Ti2MnSi2 [P4/mbm]; GGA-PBE; energy of formation: -0.66 eV per atom
Mo3N4S7Cl4 [P1]; r²SCAN+rVV10; calculated band gap: 1.98 eV
Sc4Zr3S12 [P2/m]; HSE; calculated least direct gap: 1.63 eV
LiFeS2 [I222]; r²SCAN; density: 2.46 g/cm³; energy above competing phases: 55 meV/atom; cohesive energy: 3.93 eV/atom
LiSb(BO3)2 [P-31c]; r²SCAN; volume: 9.8 Å³ per atom
CaCoN [P4/mmm]; r²SCAN; volume: 15.0 Å³ per atom
CsAuO2 [Im-3m]; DD-r²SCANH with spin-orbit coupling; calculated band gap: 2.74 eV
TaOs3 [Pm-3m]; r²SCAN; calculated band gap: 0.00 eV
rubidium hydroxide [P212121]; r²SCAN; density: 3.60 g/cm³; energy above competing phases: -191 meV/atom; cohesive energy: 3.38 eV/atom [measured: RbOH (P21/m): density = 3.203 g/cm³ (284 K)]
K2TiS3 [C2/m]; r²SCAN; energy of formation: -1.49 eV per atom
FeO2 [P42/mnm]; r²SCAN; net moment: 0.00 μB per atom
Pb(SeO3)2 [P21/c]; r²SCAN; density: 5.26 g/cm³; energy above competing phases: 94 meV/atom; cohesive energy: 3.61 eV/atom [measured: Pb(SeO3)2 (monoclinic): density = 5.461 g/cm³ (X-ray diffraction)]
LuBi2O4Br [P4/mmm]; r²SCAN; electronic permittivity by r2SCAN: 5.52
LiV2O5 [Cmcm]; r²SCAN+U; largest atomic moment: 0.35 μB; magnetisation: 0.00 T; lead of parallel spins over the best other order: -12 meV per magnetic atom
TlCuSe [Cmcm]; HSE; calculated least direct gap: 1.34 eV
MoO3-II [P21/m]; r²SCAN+rVV10; bulk modulus: 61 GPa
ordered AgTe0.5Se0.5S [Cc]; HSEsol; calculated band gap: 1.82 eV
TlCaCl3 [Pnma]; r²SCAN; electronic permittivity by r2SCAN: 3.27
beryllium carbonate [P21/c]; r²SCAN+rVV10; density: 2.50 g/cm³; cohesive energy: 6.02 eV/atom
SrIr2As2 [I4/mmm]; GGA-PBE; shear modulus: 27 GPa; Young's modulus: 73 GPa
KLi2P2 [I4/mmm]; r²SCAN; density: 1.96 g/cm³; energy above competing phases: 85 meV/atom; cohesive energy: 2.76 eV/atom; states at Fermi level: 0.41 per eV per atom
Na2PtP2 [Cmcm]; GGA-PBE; density: 4.94 g/cm³; energy above competing phases: 176 meV/atom; cohesive energy: 3.26 eV/atom; states at Fermi level: 0.42 per eV per atom
CrVN2 [P63/mmc]; r²SCAN; volume: 8.7 Å³ per atom
KSn2I5 [I4/mcm]; HSE; calculated least direct gap: 2.08 eV
NbFeB [I41/amd]; r²SCAN; net moment: 0.72 μB per atom
Ca2FeReO6 [P21/c]; r²SCAN+U; volume: 11.7 Å³ per atom
Rb2NiMnBr6 [Fm-3m], compare: mixture; GGA-PBEsol; band gap in PBEsol: 0.27 eV
Cu2GeBr4 [Cmmm]; r²SCAN+rVV10; density: 4.86 g/cm³; energy above competing phases: 97 meV/atom; cohesive energy: 2.99 eV/atom
ZnHfF6 [Fm-3m]; HSE; calculated least direct gap: 9.19 eV
AgCd2GaO4 [I-42m]; HSE; volume: 15.0 Å³ per atom
ordered Sr1.5Ca0.5Cu [Pm]; r²SCAN; volume: 36.4 Å³ per atom
ferric oxide [Cc]; r²SCAN+U; energy of formation: -1.54 eV per atom [measured: Fe2O3 (trigonal, R-3c): formation enthalpy = -824 kJ/mol]